DFT results

The reaction C2H4(g) → C2H4* (addition to dangling bonds; one C atom bonds to the bare site) at a bare Si atom on otherwise H-passivated 4H-SiC(11-20) (a neighbouring C bears H, 1.07 nm² cell) was studied in ωB97M-V//r²SCAN+rVV10 with a CCSD(T) cluster correction (remark: not checked against measurements), where its reaction energy (from the separated reactants to the product) equals -1.00 eV.
Within r²SCAN + Landauer transport, Cl at the Σ9 (221)[1-10] symmetric tilt grain boundary in fcc Rh (substituting for Rh, 4.62 solute atoms per nm²) (remark: this method missed its lab check on pure metals' clean boundaries; the solute changed the boundary's structure; may not be converged) is found to have a specific resistance added to the clean boundary's of 0.13 fΩ m², a specific resistance of 0.535 fΩ m², a mean electron reflection probability of 54.7 % and a Landauer conductance per area of 1.023 ×10¹⁵ S/m².
Within HISS, the point defect Te(O) in baddeleyite (ZrO2) (on the O site with 4 Zr neighbours at a mean 2.21 Å, net spin 1 μB at charge +5 and 0 μB at charge +4, in a metastable form at charge +4) (remark: it has rearranged away from the named sites; one charge is never the lowest (negative U); an unsure charge correction; such values missed their lab check) is found to have a vertical emission energy if radiative (electron capture at charge +5) of 3.37 eV and a vertical photoionization energy (electron release from charge +4) of 5.38 eV.
Within r²SCAN on r²SCAN+rVV10 geometries, a C atom (bonded to 2 H, C and Ru, and to Hf of the surface) of intact adsorbed (2,4-dimethylpentadienyl)(ethylcyclopentadienyl)ruthenium on surface-hydroxylated m-HfO2(-111) (2.3 OH_t and 2.3 OH_br per nm²) (coverage 0.76 per nm²) is found to have a Bader charge of C (ground state) of -0.24 e, a Bader charge of C (with the core hole, counting its charge) of -1.27 e and an adsorbate's gain of Bader electrons with the core hole (which overstates the charge transfer) of 0.12.
Within RPBE on rescaled rev-vdW-DF2 geometries, the Si-terminated tetragonal WSi2(112) surface with one Si atom at 4.4 Å depth replaced by Al (remark: the same calculation in rev-vdW-DF2 missed its lab check on pure metals) is found to have a substitution energy (Al taken from solid Al, Si returned to solid Si) of 0.19 eV.
The reaction Ge2H6(g) → GeH3* + GeH3* (dissociative adsorption; GeH3 goes to the Ge atom and GeH3 to the Si atom) at two neighbouring rebonded atoms at a step's foot (bare Si and bare Ge) on otherwise H-terminated Si(001)-(2×1) with rebonded SB steps (4.73 nm² cell) was studied in transition-state theory on HSE06-D3(BJ)//r²SCAN+rVV10 (remark: r2SCAN+rVV10 missed its lab check on barriers), where its log10 of the rate of crossing the barrier in s⁻¹ (from the gas at 1 Torr, per free site, 400 °C) equals 3.2, its log10 of the rate of crossing the barrier in s⁻¹ (from the gas at 1 Torr, per free site, 600 °C) equals 2.8, its log10 of the rate of crossing the barrier in s⁻¹ (from the gas at 1 Torr, per free site, 800 °C) equals 2.7, its log10 of the rate of crossing the barrier in s⁻¹ (from the gas at 1 Torr, per free site, 1000 °C) equals 2.6, its log10 of the rate constant of crossing the barrier in s⁻¹ (from the adsorbed state, 400 °C) equals 8.4 and its log10 of the rate constant of crossing the barrier in s⁻¹ (from the adsorbed state, 600 °C) equals 9.3.
a shorted capacitor of polar (Pca21) HfO2 (001) between V-ended VN(111) electrodes (8 cation planes thick, rock-salt VN strained to fit the film, abrupt single-domain model, polarization counted from cubic fluorite) was studied in PBEsol with a finer k-mesh on r²SCAN+rVV10 geometries (remark: the same calculation in r2SCAN+rVV10 missed its lab check; includes any change in the interface's bonding), where its change in the electron barrier on polarization switching (pointing away from the electrode minus toward it) equals -0.31 eV.
the aqueous-phase reaction between Si(OH)3(NHCH3) and H2O forming CH3(NH2) and Si(OH)4 (undissociated molecules at 1 mol/L in pure water, no explicit solvent) was studied in DLPNO-CCSD(T)/CBS//B3LYP-D4 plus ωB97M-V/SMD solvation (remark: checked against only a few measurements), where its Gibbs energy of reaction at 25 °C equals -51.2 kJ/mol.
gaseous InMe(AsH3)⁺ (doublet, cation of: (arsine)(methyl)indium) was studied in ωB97X-D3(BJ), where its In-C distance equals 2.187 Å, its In-As distance equals 2.832 Å and its As-In-C angle equals 108 degrees.
Within r²SCAN+rVV10, wurtzite-type Al0.75Sc0.25N with yttrium substituted on 16.7% of the cation sites ((0001) film at +2% biaxial strain, one quasi-random Al28Sc12Y8N48 cell, uniform polarization reversal through the layered hexagonal structure) (remark: this method missed its lab check; real films switch at far lower fields) is found to have an intrinsic coercive field from the path's steepest slope (forward) of 15.4 MV/cm and an intrinsic coercive field from the path's steepest slope (backward) of 16.0 MV/cm.
Within HSE, ordinary oxygen site in the vicinity of the interface of amorphous SiO2 on amorphous InGaZnO4, model #2 (3.4 Å into the amorphous InGaZnO4 from interface 2, total charge +1, reaction: O-H → H on another O, sought towards the channel's middle) (remark: one path at one site in one model; an end point may not be fully relaxed; the products have a lower arrangement; not checked against measurements) is found to have a reverse barrier of 1.02 eV and a reaction energy (final less initial state) of -0.50 eV.
an intermediate formed when AlCl3 undergoes gas-phase ligand exchange with AlH(CH3)2 to yield AlHCl2 and Al(CH3)2Cl (singlet, with both the old and the new bonds) was studied in ωB97X-D3(BJ), where its Al-Cl distance (bond that the reaction forms) equals 2.33 Å and its Al-Cl Mayer bond order (bond that the reaction forms) equals 0.56.
Within detailed balance with unit sticking on rev-vdW-DF2, CHCCCH/Ru(10-15) (remark: this method missed its lab check on binding energies) is found to have a log10 of the desorption rate constant in s⁻¹ (200 °C) of -34.7, a log10 of the desorption rate constant in s⁻¹ (300 °C) of -25.5 and a log10 of the desorption rate constant in s⁻¹ (400 °C) of -19.1.
Within rev-vdW-DF2, SiH3/W(110) is found to have a net Bader charge on the adsorbate of -0.51 e, a work function change on adsorption (one adsorbate per 1.14 nm²) of -0.14 eV and a highest harmonic wavenumber of the adsorbate of 2138 cm-1.
The Al(Si)-F(i) complex in alpha-quartz SiO2 [P3_221] (charge -1, spin 1/2, about C1 symmetry, nucleus: O with 1 Si at 1.70 Å and 1 Al at 1.83 Å, with the most spin) was studied in r²SCAN on HSE06 geometries (remark: in a test radical the isotropic part was over 25% off the all-electron value), where its isotropic ¹⁷O hyperfine coupling a equals -85.9 MHz and its axial ¹⁷O hyperfine coupling b (A∥ = a + 2b) equals -113 MHz.
SiMe2(NMe2)2 adsorbed on amorphous InGaZnO4 with 6.9 OH per nm² (coverage 0.86 per nm², intact) was studied in r²SCAN+rVV10 (remark: one small patch, and a learned potential made the glass; the surface is metastable, as it has a lower form; a bond of the surface opens), where its deformation energy of the surface equals 1.10 eV, its deformation energy of the adsorbate equals 0.49 eV, its interaction energy of the deformed adsorbate and surface equals -2.87 eV and its nonlocal dispersion term of the adsorption energy equals -0.53 eV.
a zero-bias junction of w-Al0.75Y0.25N(0001) with Si-terminated CoSi2(111) on both sides (8 cation planes thick, ordered alloy with zigzag chains of the rarer cation, fluorite-type CoSi2 strained to fit the film, abrupt single-domain model) was studied in LDA on r²SCAN+rVV10 geometries (remark: the same calculation in HSE06 missed its lab check; an electrode reconstructed), where its electron barrier (interface that the polarization points away from) equals 0.68 eV, its electron barrier (interface that the polarization points toward) equals 1.18 eV, its hole barrier (interface that the polarization points away from) equals 2.11 eV and its hole barrier (interface that the polarization points toward) equals 1.62 eV.
the aqueous oxidation of the Ge-Si bond of Ge(OSiH3)2(SiH3)-SiH3 (a cluster model of SiGe under its native oxide) by peracetic acid (3 further explicit waters, etchant at 1 mol/L, multistep oxidation) was studied in PBE0-D3(BJ)/SMD//B3LYP-D4 (remark: this method missed its lab check; the change with temperature is unreliable; ωB97M-V's barriers for Ge and SiGe are far above those from measured etch rates), where its log10 of the Eyring rate per bond in s⁻¹ (80 °C, 1 mol/L of etchant) equals -0.4.
Within B3LYP-D4/C-PCM with no outer waters, the aqueous species SbOCl2(OH)3²⁻ (octahedral, singlet) is found to have a shortest bond length from Sb to Cl of 2.568 Å, a longest bond length from Sb to Cl of 2.578 Å, a bond length from Sb to oxo of 1.893 Å, a shortest bond length from Sb to hydroxide of 2.024 Å and a longest bond length from Sb to hydroxide of 2.036 Å.
the gas-phase ion-pair formation e⁻ + Mo(NtBu)F → Mo(NtBu)⁺ + F⁻ + e⁻ was studied in B2GP-PLYP-D3(BJ)//ωB97X-D3(BJ) (remark: not checked against measurements; spin-contaminated), where its thermochemical threshold energy at 0 K equals 8.89 eV.
orthorhombic nickel silicide Ni2Si [Pnma] was studied in PBEsol + defect scattering theory (remark: not checked against measurements), where its residual resistivity per at.% of excess Ni (dilute limit, with Ni on Si's site as the compensating defect) equals 18.5 μΩ cm and its residual resistivity per at.% of excess Si (dilute limit, with Ni vacancy as the compensating defect, at the 4c Ni site whose nearest neighbor is Si at 2.29 Å) equals 29.5 μΩ cm.
Within BEEF-vdW + harmonic transition-state theory on rescaled rev-vdW-DF2 geometries and vibrations, H diffusion toward the bulk at the Cu(100) surface (1.7 H atoms/nm², from its most stable site on the surface to that up to 2.15 Å deep, no tunneling) is found to have a log10 of the rate constant in s⁻¹ (200 °C) of 2.2, a log10 of the rate constant in s⁻¹ (300 °C) of 4.1 and a log10 of the rate constant in s⁻¹ (400 °C) of 5.3.
orthorhombic zirconium nickel silicide ZrNiSi [Pnma] (r2SCAN structure, axes b < a < c) was studied in r²SCAN + Boltzmann transport with a constant mean free path (remark: this method missed its lab check; the bands' parts of the mean Hall coefficient nearly cancel, so unequal scattering could change even its sign), where its ordinary weak-field Hall coefficient at 295 K (negative if electron-like) (field along a) equals -109 ×10⁻¹⁰ m³/C, its ordinary weak-field Hall coefficient at 295 K (negative if electron-like) (field along b) equals 3.37 ×10⁻¹⁰ m³/C, its ordinary weak-field Hall coefficient at 295 K (negative if electron-like) (field along c) equals 48.9 ×10⁻¹⁰ m³/C and its ordinary weak-field Hall coefficient at 295 K (negative if electron-like) (averaged over directions) equals -19.0 ×10⁻¹⁰ m³/C.
Within PBE0-D3(BJ)//ωB97X-D3(BJ), the gas-phase dissociation IrCl2Br → IrClBr + Cl (remark: not checked against measurements) is found to have a bond dissociation energy at 0 K of 2.63 eV.
An O atom (bonded to 1 Ga and 2 Zn; 3.45 Å from the defect) at an O vacancy holding two H (charge +2; as one H on metal and a hydroxyl; the missing O was bonded to 2 Ga and 2 Zn; nearest metals Ga at 1.8 Å, Zn at 2.2 Å, Ga at 2.3 Å, Zn at 2.5 Å and Ga at 3.2 Å) in amorphous Ga-Zn oxide (Ga:Zn = 5:1) was studied in HSE06 on r²SCAN geometries (remark: such values missed their lab check; a learned potential made the glass), where its quadrupole coupling C_Q of ¹⁷O equals 4.74 MHz.
Within r²SCAN, a Zn atom (bonded to 4 O; 2.69 Å from the defect) at an O vacancy (charge +2; the missing O was bonded to 3 In and 1 Zn; nearest metals In at 2.3 Å, In at 2.7 Å, Zn at 2.7 Å, In at 2.8 Å and In at 3.4 Å) in amorphous In-Ga-Zn oxide (In:Ga:Zn = 5:1:3) (remark: such values missed their lab check; a learned potential made the glass; includes a lasting rearrangement of the glass; the sign means little, as η is near 1) is found to have a quadrupole coupling C_Q of ⁶⁷Zn of -22.9 MHz and a field-gradient asymmetry η of 0.96.
the gas-phase dissociation Al(CH2SiMe3)Cl2 → Al(CH2SiMe3)Cl + Cl was studied in PBE0-D3(BJ)//ωB97X-D3(BJ) (remark: not checked against measurements), where its bond dissociation energy at 0 K equals 4.98 eV.
Within ωB97M-V//ωB97X-D3(BJ), the gas-phase dissociative ionization e⁻ + HfCl4(OMe2) → HfCl4⁺ + Me2O + 2 e⁻ (remark: not checked against measurements) is found to have a thermochemical threshold energy at 0 K of 12.20 eV.
substitutional N at the O site in a-InGaZnO with In:Ga:Zn = 1:2:1 (at an O site originally bonded to Ga at 1.84 Å, Zn at 1.92 Å, In at 2.10 Å) was studied in r²SCAN (remark: a learned potential made the glass; not checked against measurements, and a related check on crystals missed; a single hole may be bound too weakly; one site in one model; includes a lasting rearrangement of the glass), where its effective correlation energy U equals 1.29 eV.
Within RPBE//rev-vdW-DF2, the reaction Ni(CO)4(g) + SiH3N(CH3)2(g) → NiSi(s) + CH3NCH2(g) + 4 CO(g) + 2 H2(g) (remark: this method missed its lab check, putting depositions too far uphill) is found to have an electronic reaction energy of 2.90 eV, a reaction free energy with each gas at 1 bar (200 °C) of -0.61 eV, a reaction free energy with each gas at 1 bar (300 °C) of -1.26 eV and a reaction free energy with each gas at 1 bar (400 °C) of -1.90 eV.
Within RPBE, the point defect Ta(Al) in cubic RuAl intermetallic [Pm-3m] (remark: not checked against measurements) is found to have a formation energy relative to that of Ta's most stable site (extreme Ru-rich limit, where a native defect costs no energy) of 0.00 eV, a formation energy relative to that of Ta's most stable site (extreme Al-rich limit, where a native defect costs no energy) of 0.00 eV and a formation energy relative to that of Ta's most stable site (chemical potentials midway between their two extremes) of 0.00 eV.
Within optB88-vdW//rev-vdW-DF2, *MoO2 → *MoO + *O over Mo(110) (remark: this method puts whole depositions too far uphill) is found to have a reaction energy (each species adsorbed separately) of -0.01 eV.